amorphous SiO2 with 4.1 OH per nm², bis(cyclopentadienyl)dihydridomolybdenum adsorbed on a full inhibitor layer of (dimethylamino)trimethylsilane (bound by SiMe3(NMe2) + H* → SiC3H9* + C2H7N; 2.8 per nm²), less one molecule per cell,, 1.45 nm² cell by transition-state theory on r²SCAN+rVV10 (remark: not checked against measurements; one patch of a glass that a learned potential made; the slab has a lower form; with estimated vibrations) → Arrhenius parameter Ea of molecular desorption at 250 °C 0.59 eV, log10 of the frequency factor for molecular desorption in s⁻¹ at 250 °C 17.0, 150 °C rate constant for desorption as the intact molecule, as log10(k/s⁻¹) 9.9, 250 °C rate constant for desorption as the intact molecule, as log10(k/s⁻¹) 11.3, 350 °C rate constant for desorption as the intact molecule, as log10(k/s⁻¹) 12.2